Simulation summary

C2H2Cl4 (P21/c, monoclinic) was studied in rMS-RPBEl, where its theoretical band gap equals 5.76 eV.
TaNiGa (P-62m, hexagonal) ((0001)-plane biaxial strain: +1%) was studied in PET-OMat-S (machine-learned potential), where its energy relative to the unstrained cell equals 1.125 meV/atom and its mean in-plane stress, positive in tension equals 1.097 GPa.
Within DFT-HSE06, a sheet of ZrO2 is found to have an ionization energy of 8.89 eV.
Within TM, Sc6Ru3Pt2 (Immm, orthorhombic) is found to have a density of states within about 0.4 eV of the Fermi level of 0.495 states/eV per atom.